DFT results

compound, case, theory, remark, result
SnF2(OH)⁺ formation from gas-phase SnF3(OH) (e⁻ + SnF3(OH) → SnF2(OH)⁺ + F + 2e⁻), -, ωB97M-V//ωB97X-D3(BJ), not checked against measurements, reaction threshold energy from thermochemistry at 0 K 13.99 eV
the gas-phase dissociative ionization e⁻ + CH2NHMe → CH2=NH + CH3⁺ + 2 e⁻, parent molecule: methylaminomethyl radical, PBE0-D3(BJ)//ωB97X-D3(BJ), not checked against measurements, reaction threshold energy from thermochemistry at 0 K 11.04 eV
β-Si3N4, "C-on-Si substitution, net charge +1, electron spin 1/2, roughly Cs local symmetry", DD-PBE0 on HSE06 geometries, -, integrated spin density summed over all C sites 0.00 electrons; integrated spin density summed over all N sites 0.98 electrons; integrated spin density summed over all Si sites 0.02 electrons
InP, "Si-on-P substitution, 1×10²⁰ cm⁻³ of defects in the -1 charge state, neglecting phonon-carrier scattering", PBEsol (partly with r2SCAN force constants) + T-matrix and Boltzmann transport, the same calculation in r2SCAN missed its lab check on dopants that give free carriers; the defect's scattering is probably a little low; the change in the bonds probably reaches beyond the atoms calculated, average defect scattering rate of 0.5 THz phonons from the force-constant difference alone 0.0077 ns⁻¹; average defect scattering rate of 1 THz phonons from the force-constant difference alone 0.22 ns⁻¹; average defect scattering rate of 1.5 THz phonons from the force-constant difference alone 7.9 ns⁻¹; average defect scattering rate of 2 THz phonons from the force-constant difference alone 24 ns⁻¹; average defect scattering rate of 3 THz phonons from the force-constant difference alone 1.1 ns⁻¹